First-principles data

Within r2SCAN+U, MnNpO6H2 [P-1] is found to have a magnetisation of 0.43 T.

Within r2SCAN+rVV10, ordered Rb0.5K1.5PdP [Pm] is found to have a magnetisation of 0.057 T and a spin polarisation at Fermi level of -40 %.